Within r²SCAN with HSE06 band edges, the Ag self-interstitial in AgCu3O2 [R-3m] is found to have a no. of unpaired electrons for defect charge +1 of 0.00 and a no. of unpaired electrons for defect charge 0 of 1.

Within r²SCAN with HSE06 band edges, Se on Zn's site in Zn3Se2S [Cc] (site 4a at 0.0 0.24 0.51) (remark: further charges may be stable) is found to have a no. of unpaired electrons for defect charge +2 of 0.00, a no. of unpaired electrons for defect charge +1 of 1, a no. of unpaired electrons for defect charge 0 of 0.00 and a no. of unpaired electrons for defect charge -2 of 0.00.

Within r²SCAN with HSE06 band edges, Al on Ti's site in Pb4ZrTi3O12 [I4mm] (site 4b at 0 0.5 0.27) (remark: further charges may be stable) is found to have a no. of unpaired electrons for defect charge 0 of 1 and a no. of unpaired electrons for defect charge -1 of 0.00.

Within r²SCAN with HSE06 band edges, Mg on Li's site in Li2MgBr4 [Cmmm] (remark: further charges may be stable) is found to have a no. of unpaired electrons for defect charge +1 of 0.00 and a no. of unpaired electrons for defect charge 0 of 1.

Within r²SCAN with HSE06 band edges, a Ti dopant on a Nb site in Mg3Nb2O8 [Cmce] is found to have a no. of unpaired electrons for defect charge +2 of 1, a no. of unpaired electrons for defect charge +1 of 0.00, a no. of unpaired electrons for defect charge 0 of 1 and a no. of unpaired electrons for defect charge -1 of 0.00.

Antisite Al on the Ge sublattice in BaAl2Ge2O8 feldspar (site 8f at 0.14 0.07 0.89) was studied in r²SCAN with HSE06 band edges (remark: further charges may be stable), where its no. of unpaired electrons for defect charge 0 equals 1 and its no. of unpaired electrons for defect charge -1 equals 0.00.

Within r²SCAN+rVV10 with HSE06 band edges, a Se dopant on a S site in BaS3 [P-42_1m] (site 2c at 0 0.5 0.21) (remark: further charges may be stable) is found to have a no. of unpaired electrons for defect charge +1 of 1 and a no. of unpaired electrons for defect charge 0 of 0.00.

Within r²SCAN with HSE06 band edges, the Mg self-interstitial in MgPdPt2O6 [Cmmm] (remark: further charges may be stable) is found to have a no. of unpaired electrons for defect charge +2 of 0.00 and a no. of unpaired electrons for defect charge +1 of 1.